Calculated properties

r²SCAN+U+rVV10 predicts that the (11-1) surface of Gd2Mo3O12 (space group C2/c) has a specific surface energy of 0.69 J/m2.

r²SCAN predicts that the La3SiO2N3(111) surface (space group Fmm2) (remark: may be polar) has a specific surface energy of 1.50 J/m2.

r²SCAN gives the Pd4AlSi(112) surface (space group Pnma) a specific surface energy of 1.60 J/m2.

r²SCAN+U predicts that the CuV(PO4)2(010) surface (space group P2_1/m) has a specific surface energy of 0.34 J/m2.

GGA-PBEsol gives the (100) surface of TiOF (space group P21/c) a specific surface energy of 0.54 J/m2.

r²SCAN+D4 gives the Sb2OSe2(112) surface (space group P4/nmm) (remark: perhaps lowered by a distortion) a specific surface energy of 0.24 J/m2.

r²SCAN+rVV10 gives the BiCuSe2(013) surface (space group Pnma) a specific surface energy of 0.43 J/m2.

r²SCAN predicts that the TaNb7(114) surface (space group I4/mmm) has a specific surface energy of 2.27 J/m2.

r²SCAN+rVV10 gives the Sr2MgTeO6(10-1) surface (space group C2/m) a specific surface energy of 1.63 J/m2.

r²SCAN gives the Ta4NbGe3(101) surface (space group I4/mcm) a specific surface energy of 1.90 J/m2.

r²SCAN gives the (100) surface of MgNb2O6 (space group P21/c) a specific surface energy of 1.07 J/m2.

r²SCAN+rVV10 predicts that the (100) face of durangite (NaAl(AsO4)F) has a specific surface energy of 0.92 J/m2.

r²SCAN predicts that the pyrochlore Lu2Mn2O7(110) surface (remark: may be polar) has a specific surface energy of 1.68 J/m2.

r²SCAN+rVV10 gives the (102) surface of Ba3Sn2 (space group P43212) a specific surface energy of 0.60 J/m2.

r²SCAN+rVV10 predicts that the (103) surface of ZrSnSe3 (space group Pnma) has a specific surface energy of 0.26 J/m2.

r²SCAN+rVV10 gives the Ag2BeSnTe4(111) surface (space group I-42m) a specific surface energy of 0.43 J/m2.

r²SCAN predicts that the HfZr3O(11-20) surface (space group R-3) has a specific surface energy of 1.93 J/m2.

r²SCAN predicts that the ThRu3Si2(11-21) surface (space group P6/mmm) has a specific surface energy of 1.87 J/m2.

r²SCAN gives the Sr3NiPtO6(11-20) surface (space group R-3c) a specific surface energy of 1.07 J/m2.

r²SCAN predicts that the Sc2Cu2In(211) surface (space group P4/mbm) has a specific surface energy of 1.44 J/m2.

r²SCAN+rVV10 gives the Hg3In2Se6(10-11) surface (space group R3) a specific surface energy of 0.46 J/m2.

r²SCAN gives the (11-1) face of Sc2O2(SeO3) (space group P2_1/c) a specific surface energy of 0.78 J/m2.

RPBE gives the (102) surface of Pd5B (space group P21/c) a specific surface energy of 1.20 J/m2.

r²SCAN predicts that the MgIn2GeO6(0001) surface (space group R3) has a specific surface energy of 1.30 J/m2.